Simulation summary

rMS-RPBEl predicts that CsAu$_{3}$Te$_{2}$ (space group P$\bar{3}$m1, No. 164) has a volume of 46.5 Å³/atom.
r2SCAN gives Sn$_{2}$GeSTe$_{2}$ (space group P3m1, No. 156) (at 2 GPa) a volume of 27.2 Å³/atom.
HSE06 gives BaSrCu$_{3}$O$_{5}$ (space group Amm2, No. 38) (-2% biaxial strain in the (001) plane) a volume of 14.7 Å³/atom.
PET-OMat-S (machine-learned potential) predicts that Zr$_{4}$CN$_{3}$ (space group P$\bar{3}$m1, No. 164) has a volume of 12.4 Å³/atom.
r2SCAN gives TiNi$_{2}$Si (space group P6$_{3}$/mmc, No. 194) a volume of 12.3 Å³/atom.
r2SCAN predicts that NiRhPt$_{4}$Al$_{6}$ (space group I4/mmm, No. 139) has a volume of 14.0 Å³/atom.
r2SCAN+D3(BJ) predicts that Mg2Zn3SSe4 (space group R3m) (+0.8% biaxial strain in the (10-10) plane) has a volume of 23.2 Å³/atom.
HISS predicts that ordered Cs$_{2}$ZnSn$_{0.5}$Si$_{0.5}$ (space group Amm2, No. 38) has a volume of 41.5 Å³/atom.
HSE06 gives Ba2ZnSeO6 (space group Fm-3m) (+2.4% biaxial strain in the (001) plane) a volume of 12.9 Å³/atom.
WC gives WTiAl$_{10}$ (space group P312, No. 149) a volume of 15.6 Å³/atom.
PBEsol gives ordered GaAs$_{0.5}$Sb$_{0.5}$ (space group P3m1, No. 156) (+1.2% uniaxial strain along [11-20]) a volume of 25.7 Å³/atom.
r2SCAN gives Sc2InYN4 (space group C2/m) a volume of 12.6 Å³/atom.